First-principles data

Formula  Symmetry  Case  Theory  Remark  E_form [eV]
Na2Li2TeSe  #160  neutral V_Te center, 24-atom simulation cell, with respect to the elemental phases  GGA-PBEsol  -  3.04
Ba3SnS5  I4/mcm  neutral Ba vacancy (8-fold site), 36-atom cell, from the pure elements  SevenNet-l3i5 (machine-learned potential)  -  4.84
ZrPCl  #156  neutral V_Cl center, (0001) biaxial strain ε = +2.4%, 27-atom cell, relative to the pure elements  LDA  doubtful: it includes the strain energy of another functional's geometry  4.12
Cu4In3GaO8  #164  neutral V_Cu center (site 2 of 2), 48-atom simulation cell, with respect to the elemental phases  GGA-PBEsol  -  1.19
HfZrO4 (HZO)  #115  neutral V_Hf center, (001) biaxial strain ε = +2.4%, 48-atom cell, relative to the pure elements  GGA-PBE  doubtful: it includes the strain energy of another functional's geometry  15.89
GeBiSbTe4  #160  neutral Te_Bi center, 28-atom simulation cell, with respect to the elemental phases  rev-vdW-DF2  -  1.09
SnGe3Si2N8  Pm  neutral N vacancy (site 8 of 8), 28-atom cell, from the pure elements  GGA-PBE  -  1.61
InGaPSb  P3m1  neutral P-on-In antisite, under -2.4% of biaxial strain in the (0001) plane (on the ordered crystal's own axes), 36-atom cell, from the pure elements  SevenNet-0 (machine-learned potential)  -  0.90
MoFe3  P63/mmc  neutral Mo-on-Fe antisite, 24-atom cell, Mo-rich  PET-OMat-S (machine-learned potential)  -  0.98
In4AlPAs4  #8  neutral V_As center (site 2 of 4), 30-atom simulation cell, with respect to the elemental phases  r²SCAN  doubtful: it includes the strain energy of another functional's geometry  3.11
In2Ga4P3Sb3  #25  neutral In_Ga center (next to 4 P), 24-atom simulation cell, with respect to the elemental phases  GGA-PBEsol  -  0.18
Al2PAs  #166  neutral V_Al center, 52-atom simulation cell, with respect to the elemental phases  LDA  doubtful: it includes the strain energy of another functional's geometry  1.80